Computed values

## BiVSe4 in #52, lattice parameters set to BiTaSe4 values
HSE results
theoretical E_gap: 0.0 eV

## Hg2Zn5S7 in I-4m2
HSE results
theoretical E_gap: 1.7 eV